HSE gives Pt substituting for Au (next to 6 Au and 6 Cu) in Au7Cu2 (P-31m) (1 in 21) (remark: doubtful) a density of states within about 0.4 eV of the Fermi energy of 0.191 states/eV per atom.

r²SCAN predicts that a neutral Si-on-Cu antisite (Si_Cu) in tetragonal ZrCuSi2 (P4/nmm, no. 129) (supercell of 32 atoms) has a density of states within about 0.4 eV of the Fermi energy of 0.228 states/eV per atom.

GGA-PBEsol gives L12 FePt3 (remark: not the ground state) a density of states within about 0.4 eV of the Fermi energy of 1.102 states/eV per atom, a spin polarization ratio near the Fermi energy of -40.78 % and a maximum atom-resolved spin moment of 3.197 Bohr magnetons. In the lab, FePt3 (Pm-3m) shows an ordered moment of 3.3 μB (Cu3Au type, for Fe, atomically ordered, neutron diffraction).

r²SCAN gives a N substitutional on O (N_O) (site 1 of 2) in paramelaconite (Cu4O3) (16.7% N substitution) (remark: doubtful) a density of states within about 0.4 eV of the Fermi energy of 0.320 states/eV per atom, a total spin moment per cell of 2.188 Bohr magnetons and a maximum atom-resolved spin moment of 0.348 Bohr magnetons.

rMS-RPBEl predicts that LaHfAu2Ga2 (Amm2) has a density of states within about 0.4 eV of the Fermi energy of 0.592 states/eV per atom.

r2SCAN+SOC gives a neutral Ag vacancy (V_Ag) (16-fold site) in rhombohedral Pt7Ag6 (R-3m, no. 166) (supercell of 52 atoms) a density of states within about 0.4 eV of the Fermi energy of 0.514 states/eV per atom.

LDA (VWN) gives Zn substituting for In in Rh2PtIn (P4/mmm) (1 in 8) a density of states within about 0.4 eV of the Fermi energy of 0.962 states/eV per atom.

AM05 predicts that TiTaAl4 (Cmcm) has a density of states within about 0.4 eV of the Fermi energy of 0.448 states/eV per atom.

r²SCAN gives a Ba substitutional on Y (Ba_Y) (site 1 of 2) in monoclinic Y6PAs5 (C2/m, no. 12) (1-in-18 replacement) a density of states within about 0.4 eV of the Fermi energy of 0.151 states/eV per atom.

HSE predicts that a neutral Zn-on-Ni antisite in Zr3PtNi2Zn3 (P31m) (27-atom cell) has a density of states within about 0.4 eV of the Fermi energy of 0.521 states/eV per atom.

r²SCAN predicts that triclinic Pt3Ag2 (P1, no. 1) has a density of states within about 0.4 eV of the Fermi energy of 0.789 states/eV per atom.

HSE gives neutral interstitial N (N_i) in hexagonal Mg15Bi (P-6m2, no. 187) (supercell of 32 atoms) a density of states within about 0.4 eV of the Fermi energy of 0.350 states/eV per atom.

r²SCAN predicts that substitutional Pd (Pd_Au) (site 2 of 2) in monoclinic Au (C2/m, no. 12) (1-in-27 replacement) (remark: doubtful) has a density of states within about 0.4 eV of the Fermi energy of 0.237 states/eV per atom.

r2SCAN+SOC predicts that monoclinic TiSi2 (C2/c, no. 15) has a density of states within about 0.4 eV of the Fermi energy of 0.264 states/eV per atom.

r²SCAN gives orthorhombic W4CoCuAl10 (Pmmm, no. 47) a density of states within about 0.4 eV of the Fermi energy of 0.226 states/eV per atom, a spin polarization ratio near the Fermi energy of -40.72 % and a maximum atom-resolved spin moment of 1.813 Bohr magnetons.

HSE gives tetragonal Au6AgIn2 (P4_2/mnm, no. 136) a density of states within about 0.4 eV of the Fermi energy of 0.212 states/eV per atom.

optPBE-vdW predicts that tetragonal YPd6Sb (P4/mmm, no. 123) has a density of states within about 0.4 eV of the Fermi energy of 0.472 states/eV per atom.

vdW-DF2 predicts that rhombohedral RuIr3O8 (R-3, no. 148) has a density of states within about 0.4 eV of the Fermi energy of 0.619 states/eV per atom.

r2SCAN+rVV10 predicts that hexagonal ScPtGa (P-6m2, no. 187) has a density of states within about 0.4 eV of the Fermi energy of 0.536 states/eV per atom.

GGA-PBEsol gives a W substitutional on Nb (W_Nb) (3-fold site) in rhombohedral LiBa5Nb4O15 (R-3m, no. 166) (1-in-4 replacement) a density of states within about 0.4 eV of the Fermi energy of 0.160 states/eV per atom.

r²SCAN predicts that a Pt substitutional on Rh (Pt_Rh) in tetragonal TaRh2Zn (I4/mmm, no. 139) (1-in-16 replacement) has a density of states within about 0.4 eV of the Fermi energy of 0.318 states/eV per atom.

r²SCAN gives a Pt substitutional on Ir (Pt_Ir) in monoclinic MgIrP (P2_1/c, no. 14) (1-in-8 replacement) a density of states within about 0.4 eV of the Fermi energy of 0.210 states/eV per atom.

HSE gives a Pb substitutional on Si (Pb_Si) in ThSi2-type YSi2 (1-in-20 replacement) a density of states within about 0.4 eV of the Fermi energy of 0.322 states/eV per atom.

OFR2 gives a neutral Cu vacancy (V_Cu) (next to 6 In and 3 Sc) in trigonal ScCuIn (P31m, no. 157) (supercell of 27 atoms) a density of states within about 0.4 eV of the Fermi energy of 0.521 states/eV per atom.